With GGA-PBEsol, we obtain for monoclinic Mg3Au2In2Ge2 in Cm a density of states within about 0.4 eV of the Fermi energy of 0.319 states/eV per atom.